1. ferroelectric Pca2_1 Hf0.5Zr0.5O2(001) film sandwiched between Zr-terminated ZrN(111) electrodes under short-circuit conditions, 8 cation planes thick, ordered alloy, rock-salt ZrN strained to fit the film, abrupt single-domain model, polarization counted from cubic fluorite, at the interface that the polarization points toward: r2SCAN+rVV10 (remark: not checked against measurements; the electrode is strained by up to 6.7%; the film reconstructed here) interface distance d from the film's terminal cations to the electrode's first atomic layer 2.73 Å, electrode rumpling (first atomic layer) 0.30 Å, areal Bader charge density of the nearer half of the electrode 5.59 e/nm², average Bader charge of the film's outermost O atoms -1.40 e, maximum vertical offset Δz of the film's O from its outermost cations (positive toward the electrode) 1.40 Å
2. fragmentation of adsorbed CHCHC into CHC and CH adspecies on Si-terminated Mo3Si(110): RPBE//rev-vdW-DF2 (remark: not checked against measurements) reaction energy at infinite separation of the adsorbed species 1.08 eV